Calculated properties

When cubic niobium nitride is calculated with LAK, the density of states within about 0.4 eV of the Fermi level is 0.492 states/eV per atom.
When Ca2 Ni1 Pd1 Zn1 (Imm2) (at 10 GPa) is calculated with HSE12, the volume is 18 Å³/atom.
We ran SCAN on In1 O2 Y1 (P6_3/mmc) (on the lattice of InBiO2) and found that its density of states within about 0.2 eV of the Fermi level is 0.184 states/eV per atom.
We ran hybrid DFT (HSE06) on ScAgZnAl (F-43m) (remark: doubtful: the average over energy may be far from the value at the Fermi level itself, and can even change the other way) and found that its density of states within about 0.2 eV of the Fermi level is 0.264 states/eV per atom.
When Cu4 K2 Li1 Na1 Se4 (C2/m) is calculated with hybrid DFT (HSE06), the volume is 21 Å³/atom.
We ran DFT (r2SCAN) on Pt10SiGe (P-1) and found that its volume is 15 Å³/atom.
We ran PET-MAD-S 1.6 (machine-learned potential) on Al1 Cl6 Cs2 Na1 (Fm-3m) and found that its mean lattice thermal conductivity at 300 K is 0.967 W/(m K) and its mean lattice thermal conductivity at 300 K with a single isotope of each element is 0.968 W/(m K).
We ran hybrid DFT (HSE06) on Au1 In1 O2 (R-3m) and found that its computed band gap is 1.1 eV.
We ran DFT (r2SCAN) on Cd4SSe2Te (R3m) (-1% biaxial strain in the (10-10) plane) and found that its volume is 29 Å³/atom.
When Ba1 S2 Sn1 (Pm) is calculated with DFT (r2SCAN) (remark: without LO-TO splitting), the highest zone-center phonon frequency is 297 cm-1.
When Mo2 N3 Ta1 (R32) is calculated with DFT (r2SCAN), the volume is 10 Å³/atom.
We ran PET-OMAD-S (machine-learned potential) on Rb2 S1 Sb2 Se3 (P1) and found that its formation energy is -0.7 eV/atom.
We ran DFT (r2SCAN) on Ir1 P1 S1 (Pmn2_1) (remark: without LO-TO splitting) and found that its highest zone-center phonon frequency is 502 cm-1.
We ran TM on CaZn2GaSi (I4mm) and found that its density of states within about 0.2 eV of the Fermi level is 0.200 states/eV per atom.
When titanium orthosilicate (TiSiO4) (Cmmm) is calculated with PET-OMAD-S (machine-learned potential) (remark: without LO-TO splitting), the highest zone-center phonon frequency is 840 cm-1.
We ran optB86b-vdW on B2 Co2 Mn1 Ni1 (Fmm2) (+2.25% shear strain between [001] and [100]) and found that its net magnetic moment is 0.8 μB/atom.